Formula & Space group & System & Method & Remark & Result \\
\hline
shorted capacitor of polar (Pca21) ZrO2 (001) on Ti-ended TiN(111) and under Mo(110) & - & 8 cation planes thick, rock-salt TiN and bcc Mo strained to fit the film, abrupt single-domain model, polarization counted from cubic fluorite, polarized away from the top interface & r²SCAN+rVV10 & not checked against measurements; a band edge is near the Fermi level in r2SCAN+rVV10, so carriers may spill into the film & out-of-plane electric field in the film (negative if it opposes the polarization) -6.3 MV/cm \\
AlN & - & Ge–Ca complex (Ge$_{\mathrm{Al}}$–Ca$_{\mathrm{Al}}$), charge -1, spin 1/2, about C1 symmetry, nucleus: Ca with 5 N at 2.19 to 2.96 Å, part of the defect, 3.28 Å from the atom with the most spin & HSE & this charge is never the stable one & quadrupole coupling eQVzz/h of ⁴³Ca -1.22 MHz; field-gradient asymmetry η 0.64; net spin on the atom (in its Voronoi cell) 0.001 electrons \\
P-4m2 Si$_3$Ge containing P_Si substitutional defects at 1.9×10²⁰ cm⁻³ (0.521% of all Si sites) & - & ordered alloy, periodic array of neutral dopants, site next to 4 Si, undoped r2SCAN lattice, site symmetry -42m, no SOC & LAK on r²SCAN geometries & the same calculation in HSE06 missed its lab check; another form is close in energy, and other methods may prefer it & calculated change in the band gap on doping (between the host-like band edges) -0.006 eV \\
amorphous InGaO_x (In/Ga = 1/2) & - & O atom (neighbours Ga at 1.80 Å (which has 4 O), Ga at 1.87 Å (5 O), In at 2.19 Å (6 O); 2.49 Å from the defect) at an O vacancy (charge +2; the missing O was bonded to 2 In and 2 Ga; nearest metals In at 2.1 Å, Ga at 2.4 Å, Ga at 2.5 Å, In at 2.5 Å and Ga at 3.6 Å), spectral broadening 1 eV, measured ZnO peak used as the energy calibration standard & r²SCAN with a full core hole & not checked against measurements; a learned potential made the glass & peak cross-section of the O K-edge absorption (1st of 4 peaks) 1.07 Mb; peak cross-section of the O K-edge absorption (2nd of 4 peaks) 0.99 Mb; peak cross-section of the O K-edge absorption (3rd of 4 peaks) 0.54 Mb; peak cross-section of the O K-edge absorption (4th of 4 peaks) 0.46 Mb \\
amorphous In-Ga-Zn-O (In:Ga:Zn = 2:3:1) & - & In atom (bonded to 6 O; to 5 O without the defect; 3.38 Å from the defect) at an O vacancy (charge +2; the missing O was bonded to 2 In, 1 Ga and 1 Zn; nearest metals In at 2.3 Å, In at 2.6 Å, Zn at 2.7 Å, Ga at 2.7 Å and In at 3.4 Å) & r²SCAN & such values missed their lab check, which had only other elements; a learned potential made the glass & quadrupole coupling C_Q of ¹¹⁵In 206 MHz; field-gradient asymmetry η 0.45 \\
m-HfO$_2$ & - & Ti–N complex (Ti$_{\mathrm{Hf}}$–N$_{\mathrm{O}}$), charge 0, spin 1/2, on the O site with 3 Hf at a mean 2.08 Å, about C1 symmetry, nucleus: Hf with 6 O at 2.04 to 2.24 Å and 1 N at 2.16 Å, 2.16 Å from the atom with the most spin & HSE & this charge is never the stable one & net spin on the atom (in its Voronoi cell) 0.004 electrons; net d spin on the atom (in its PAW sphere) -0.001 electrons \\
hydrogen interstitial near the interface between monoclinic ZrO$_2$(001) and amorphous SiO$_2$ & - & z = 0.1 Å into a-SiO$_2$ (z = 0 at interface 1), nearest bonded atoms 1 O at q = +1, 1 Si and 1 Zr at q = -1 & HSE & one site in one model; one charge is only metastable; the H stays a proton, with its electrons on the stack's own atoms; a charge may be bound only by the small cell; this method missed its lab check; includes rebonding & vertical level above valence band of monoclinic ZrO2 (charge 0 to +1) 3.70 eV; relaxation energy after the vertical transition (charge 0 to +1) 1.52 eV; mass-weighted displacement ΔQ between the charge states (+1/0) 7.4 amu^½ Å \\
Ga dangling bond (backed by three N) with added NH2 near the interface of HfO2 on GaN(0001) & - & interface 1 (HfO$_2$ on Ga-polar GaN(0001)), 0.7 Å into the GaN & HISS & one site in one model; a lower structure may be missing; the passivant also bonds to other atoms; its depth differs with its charge; the same calculation in HSE06 missed its lab check & transition level above valence band of GaN (+2/0) 1.14 eV \\
amorphous In-Ga-Zn oxide (In:Ga:Zn = 1:2:1) & - & Ga atom (bonded to 4 O; 3.40 Å from the defect) at an O vacancy (charge +2; the missing O was bonded to 1 In and 3 Ga; nearest metals In at 2.0 Å, Ga at 2.3 Å, Ga at 2.3 Å, Ga at 2.6 Å and Ga at 3.4 Å) & r²SCAN & such values missed their lab check; a learned potential made the glass; includes a lasting rearrangement of the glass & quadrupole coupling C_Q of ⁷¹Ga 9.3 MHz; field-gradient asymmetry η 0.59 \\
hydroxylated α-Al$_2$O$_3$(0001) with 15.3 bridging OH per nm² & - & reaction O-H* + O-Sn(OH)3* → (O)2Sn(OH)2* + H2O (condensation; following O-H* + SnCl4 → O-SnCl3* + HCl and then O-SnCl3* + H2O → O-SnCl2(OH)* + HCl and then O-SnCl2(OH)* + H2O → O-SnCl(OH)2* + HCl and then O-SnCl(OH)2* + H2O → O-Sn(OH)3* + HCl; the grafted Sn is bonded to one O and two OH of the surface), 1.37 nm² surface cell & r²SCAN+rVV10 & - & H-O distance at the transition state (a bond that the reaction forms) 1.39 Å; O-H distance at the transition state (a bond that the reaction breaks) 1.11 Å; Sn-O distance at the transition state (a bond that the reaction breaks) 2.12 Å; lower bound on the transition state's imaginary frequency 201 cm-1 \\
ferroelectric Pca2_1 Hf$_{0.5}$Zr$_{0.5}$O$_2$(001) film sandwiched between Mo(110) electrodes under short-circuit conditions & - & 8 cation planes thick, ordered alloy, bcc Mo strained to fit the film, abrupt single-domain model, polarization counted from cubic fluorite, with Ru in place of the metal of the electrode's first plane at its top interface, polarized away from the top interface, planes counted from the interface that the polarization points away from & r²SCAN+rVV10 & not checked against measurements & mean cation Bader charge in cation plane 7 2.66 e; mean cation Bader charge in cation plane 8 2.28 e \\
Nb atom occupying an Ru site in amorphous Ru$_{72}$B$_{28}$ & - & mean value over the sites sampled & PBEsol on r²SCAN geometries & not checked against measurements; a learned potential made the glass; only 2 sites gave a value; sites were chosen for an easy hop of the host's atom & barrier to hop into a neighbouring Ru vacancy 0.58 eV \\
O_i near the a-Al$_2$O$_3$/a-In$_3$GaZn$_2$O$_8$ interface & - & 1.4 Å deep in amorphous Al$_2$O$_3$ measured from interface 2, +2 state with 1 Al and 2 O neighbours, -2 state with 3 Al and 1 In neighbours & HISS & one site in one model; shallow levels aren't counted; includes a wider rearrangement of the stack & stable charge with the Fermi level at the VBM of amorphous In3GaZn2O8 2 e; stable charge with the Fermi level at the CBM of amorphous In3GaZn2O8 -2 e \\
amorphous GaZnO_x (Ga/Zn = 5/1) & - & O atom (bonded to 3 Ga; 3.24 Å from the defect) at an O vacancy with one H 2.1 Å away (charge -1; as H on metal; the missing O was bonded to 3 Ga; the metals nearest to the vacant site are Ga at 1.5 Å, Ga at 1.6 Å, Ga at 2.1 Å, Ga at 3.2 Å and Zn at 3.3 Å) & r²SCAN & not checked against measurements; a learned potential made the glass; metals trap two of the electrons; without the cell's charged background, about 0.2 eV higher per unit of positive charge; with the core hole its sign may differ & initial-state O 1s binding-energy shift (relative to its element's mean in the defect-free film) 0.41 eV; initial-state O 1s binding-energy shift (relative to the same atom without the defect) -0.33 eV \\
HfZrO$_4$ & Pc & W–Si complex (W$_{\mathrm{Hf}}$–Si$_{\mathrm{Hf}}$), polar orthorhombic phase, Hf and Zr in alternate (001) planes, charge 0, spin 1, about C1 symmetry, nucleus: W with 7 O at 1.97 to 2.37 Å, part of the defect and with the most spin & r²SCAN on HSE06 geometries & - & net spin on the atom (in its Voronoi cell) 1.444 electrons \\
ferroelectric LiTaO$_3$ & - & Ag atom occupying a Ta lattice site & r²SCAN with HSE06 band edges & less sure for a partly filled d or f shell; the host's gap is unsure & transition level above valence band (-2/-3) 2.78 eV; transition level below conduction band (-2/-3) 2.65 eV; transition level above valence band (-3/-4) 3.46 eV; transition level below conduction band (-3/-4) 1.98 eV \\
alpha-PdCl$_2$(110) & - & ligand transfer Cl* + Zn(C2H5)2 → C2H5* + ZnCl(C2H5), which hands C2H5 to a top Pd atom (originally bonded to 4 Cl), surface unit cell of 1.55 nm² & RPBE//r²SCAN+rVV10 & r2SCAN+rVV10 missed its lab check on barriers & activation barrier (from the adsorbed state) 0.41 eV; transition-state energy (relative to the separated reactants) 0.88 eV; reverse barrier (from the adsorbed products) 1.03 eV; overall barrier (largest rise from any state to a later one, desorption included) 0.88 eV \\
monoclinic InGaZnO$_4$ & P2/m & Os atom occupying a Ga lattice site, Ga and Zn ordered in rows, charge 0, spin 3/2, about Cs symmetry, nucleus: Os with 5 O at 1.95 to 2.22 Å, part of the defect and with the most spin & PBEsol on HSE06 geometries & transition-metal guests' couplings missed their lab check; the orbital term is left out, and may be large; the isotropic part lacks core polarization & axial ¹⁸⁹Os hyperfine coupling b (A∥ = a + 2b) -28.3 MHz \\
initially clean Cu(111) with 1.5 O atoms added per nm² & - & recoil ejection of CuO from the surface, outward-normal kick to the whole CuO group incl. shared ligands, 9 Cu-Cu and 2 O-Cu bonds to the surface, Cu 1.09 Å below the highest atom, 0.66 nm² cell, 0 K, single trajectory at 7.744 eV recoil & r²SCAN molecular dynamics & - & kinetic energy of the CuO along the normal (at 13.43 fs) 6.64 eV; kinetic energy of the CuO along the normal (at 26.17 fs) 5.18 eV; kinetic energy of the CuO along the normal (at 41.91 fs) 3.48 eV; kinetic energy of the CuO along the normal (at 61.77 fs) 2.11 eV; kinetic energy of the CuO along the normal (at 81.8 fs) 3.08 eV; kinetic energy of the CuO along the normal (at 100.89 fs) 1.89 eV \\
gas-phase ligand exchange Sc(N(CH3)2)3 + AlCl3 → Sc(N(CH3)2)2Cl + Al(N(CH3)2)Cl2 & - & - & r²SCAN-D4//ωB97X-D3(BJ) & not checked against measurements & reaction enthalpy at 298 K -77.7 kJ/mol \\
(0001) face of hexagonal-phase La$_2$O$_3$ after hydroxylation, with OH at an areal density of 10.0 nm⁻² & - & C atom (in C12H29N3Ta; bonded to 3 H and C; one of 7 alike) of the adsorbed product of the step O-H* + Ta(NtBu)(NEt2)3 → O-Ta(NtBu)(NEt2)2* + HNEt2, surface coverage 0.83 nm⁻² & HSE06 ΔSCF on r²SCAN+rVV10 geometries & its lab check passed, but had no case like this; one of several forms of this termination; the surface is metastable, as it has a lower form; the product may have lower forms; a little less sure, as it converged slowly & core-level C 1s binding energy (from the vacuum level of the adsorbate-free surface, calibrated to one measured line) 288.35 eV \\
amorphous Ga-Zn oxide (Ga:Zn = 2:1) & - & Ga atom (with a share of the trapped electrons; neighbours O at 1.89, 1.89 and 1.94 Å; nearest metal Ga at 2.43 Å; 1.22 Å from the defect) at an O vacancy holding one H (charge -1; as H on metal; the missing O was bonded to 3 Ga; nearest metals Ga at 1.2 Å, Ga at 1.8 Å, Ga at 2.8 Å, Ga at 2.9 Å and Zn at 3.5 Å) & r²SCAN & such values missed their lab check; a learned potential made the glass; metals trap two of the electrons & quadrupole coupling C_Q of ⁷¹Ga 16.7 MHz; field-gradient asymmetry η 0.69 \\
WS$_2$ multilayer (6 layers, AbA/BcB/AbA/BcB/CaC/BcB stacking, bottom to top) & - & stacking listed bottom to top, anions in uppercase & optB86b-vdW & not checked against measurements & lattice constant (fixed at the lone layer's) 3.168 Å; electrostatic potential step (vacuum above minus below) -57.7 mV; out-of-plane 2D polarization (positive upward) -0.511 pC/m \\
elementary step Mo(C$_6$H$_6$)(CO)$_3$* + O* ⟶ Mo(C$_6$H$_6$)(CO)$_2$* + CO$_2$* on O-precovered Mo(110) at 9.1 O per nm² & - & 1.75 nm² surface supercell & rev-vdW-DF2 & the barrier may be far too high, as the path may not begin at the reactant's lowest pose & Mo-C distance in the transition state (breaking bond) 3.04 Å; C-O distance in the transition state (forming bond) 1.85 Å; magnitude of the transition state's imaginary frequency (rigid slab) 472 cm-1; net Bader charge on the adsorbate in the transition state -2.44 e; zero-point correction to the forward barrier -0.02 eV \\